Calculated properties

monoclinic C2 N1 Zr3 (C2/c, monoclinic)
functional: r²SCAN
imaginary part of the interband dielectric function at 3 eV: 8.7
imaginary part of the interband dielectric function at 5 eV: 11